RPBE//rev-vdW-DF2 run on reaction HCOOH* → HCO* + OH* on Ru(10-15) precovered with 1.2 dmpd per nm², 1.69 nm² cell, dmpd: 2,4-dimethylpentadienyl (remark: not checked against measurements) finished: energy of reaction with all species adsorbed separately = -0.79 eV